crystal & system & theory & remark & electron-impact total ionization cross section (TICS) at 70 eV [Å²] & electron-impact total ionization cross section (TICS) at 100 eV [Å²] & electron-impact total ionization cross section (TICS) at 200 eV [Å²] & electron-impact total ionization cross section (TICS) at 500 eV [Å²] & electron-impact total ionization cross section (TICS) at 1000 eV [Å²] \\
\hline
gaseous BH & name: boron monohydride & binary-encounter-Bethe (BEB) theory on G0W0 levels//ωB97X-D3(BJ) & not checked against measurements & 2.85 & 2.64 & 1.94 & 1.08 & 0.643 \\
gaseous ZnMe2(NMe3) & name: dimethyl(trimethylamine)zinc & binary-encounter-Bethe (BEB) theory on G0W0 levels//ωB97X-D3(BJ) & not checked against measurements & 21.2 & 20.9 & 17.1 & 10.4 & 6.49 \\
gaseous HiPr-amd & name: N,N'-diisopropylacetamidine & binary-encounter-Bethe (BEB) theory on G0W0 levels//ωB97X-D3(BJ) & not checked against measurements & 27.9 & 27.1 & 21.5 & 12.5 & 7.58 \\
gaseous GaMe3(NHMe2) & name: (dimethylamine)trimethylgallium & binary-encounter-Bethe (BEB) theory on G0W0 levels//ωB97X-D3(BJ) & not checked against measurements & 22.1 & 21.5 & 17.2 & 10.3 & 6.34 \\